formula  space group  functional  ΔE$_f$ [eV/atom]
monoclinic S$_3$Se$_5$Sn$_4$  Cm  r²SCAN  -0.44